Formula	Space group	Theory	Result
Cr$_{3}$IrV$_{4}$	No. 123	r2SCAN	electrons per atom (filled shells, V 3d) 3.9; band centre from the Fermi level (filled shells, V 3d) -1.97 eV; electrons per atom (filled shells, Cr 3d) 5.2; band centre from the Fermi level (filled shells, Cr 3d) -1.84 eV; electrons per atom (filled shells, Ir 5d) 7.8; band centre from the Fermi level (filled shells, Ir 5d) -4.23 eV
SrS3	P-421m	r2SCAN	electrons per atom (filled shells, S 3p) 4.5; band centre from the valence band top (filled shells, S 3p) -3.13 eV
Ca$_{2}$Cu$_{4}$MgSi$_{3}$	No. 115	r2SCAN	electrons per atom (filled shells, Cu 3d) 9.7; band centre from the Fermi level (filled shells, Cu 3d) -3.59 eV; electrons per atom (filled shells, Si 3p) 3.7; band centre from the Fermi level (filled shells, Si 3p) -2.88 eV
ordered Ba$_{0.375}$Sr$_{0.375}$Ca$_{0.25}$	No. 71	r2SCAN	electrons per atom (filled shells, Ba 5p) 6.0; band centre from the Fermi level (filled shells, Ba 5p) -14.70 eV
Ga$_{4}$Ni$_{3}$Ru	No. 123	r2SCAN	electrons per atom (filled shells, Ga 4p) 2.3; band centre from the Fermi level (filled shells, Ga 4p) -4.69 eV
C6H5F	P43212	r2SCAN+rVV10	electrons per atom (filled shells, C 2p) 2.8; band centre from the valence band top (filled shells, C 2p) -4.16 eV; electrons per atom (filled shells, H 1s) 0.7; band centre from the valence band top (filled shells, H 1s) -5.28 eV; electrons per atom (filled shells, F 2p) 5.3; band centre from the valence band top (filled shells, F 2p) -5.48 eV
FeRuRh2	P4/mmm	r2SCAN	electrons per atom (filled shells, Fe 3d) 6.5; band centre from the Fermi level (filled shells, Fe 3d) -3.67 eV; electrons per atom (filled shells, Ru 4d) 7.1; band centre from the Fermi level (filled shells, Ru 4d) -3.10 eV; electrons per atom (filled shells, Rh 4d) 8.2; band centre from the Fermi level (filled shells, Rh 4d) -3.22 eV
AlSO2Cl3	P-1	r2SCAN+rVV10	electrons per atom (filled shells, Al 3p) 0.8; band centre from the valence band top (filled shells, Al 3p) -3.37 eV; electrons per atom (filled shells, S 3p) 2.2; band centre from the valence band top (filled shells, S 3p) -5.33 eV; electrons per atom (filled shells, Cl 3p) 5.4; band centre from the valence band top (filled shells, Cl 3p) -1.17 eV